{"formula": "the reaction CH3C(O)CCHC(CCH)CH(CH)CH2* + O* → CH3C(O)CCHC(CCH)CH(C)CH2* + OH* on Ru(10-15)", "xc": "r2SCAN+rVV10//rev-vdW-DF2", "remark": "the same calculation in rev-vdW-DF2 missed its lab check", "activation energy relative to the separately adsorbed reactants [eV]": 1.58}
{"formula": "reaction Ir(EtCp)(cod)* + O* → Ir(cod)* + cyclo[C(CH2CH3)(O)CHCHCHCH]* on Ir(111) precovered with 5.0 O per nm²", "case": "1.61 nm² cell, cod: 1,5-cyclooctadiene", "xc": "RPBE//rev-vdW-DF2", "remark": "only an estimate, as no saddle converged; DFT didn't follow the whole path", "activation energy relative to the separately adsorbed reactants [eV]": 2.40}
{"formula": "the reaction HF* + O* → OH* + F* on Mo(110)", "xc": "rev-vdW-DF2", "remark": "this method missed its lab check; the top lies below the separated reactants or products", "activation energy relative to the separately adsorbed reactants [eV]": -0.02}
{"formula": "reaction Rh(MeCp)(chd)* + O* → Rh(MeCp)* + cyclo[CH(O)CHCH2CH2CHCH]* on Rh(211)", "case": "chd: 1,3-cyclohexadiene", "xc": "r2SCAN+rVV10//rev-vdW-DF2", "remark": "the same calculation in rev-vdW-DF2 missed its lab check; the energy of spin polarization is rev-vdW-DF2's; the barrier may be too low, as DFT didn't follow the whole path; a lower minimum lies just before the saddle; DFT didn't follow the whole path; the slab's lower magnetic state isn't used", "activation energy relative to the separately adsorbed reactants [eV]": 1.63}
{"formula": "CH3N(CH3)CHO* + O* → CH3N(CH3)CO* + OH* step on the (111) surface of Cu", "xc": "rev-vdW-DF2", "remark": "this method missed its lab check", "activation energy relative to the separately adsorbed reactants [eV]": 0.75}